formula  symmetry  method  C11 [GPa]  C12 [GPa]  C13 [GPa]  C33 [GPa]  C44 [GPa]
ZrNbC  R3m  PET-MAD-S 1.6 (machine-learned potential)  235.7  123.2  74.20  218.7  -138.8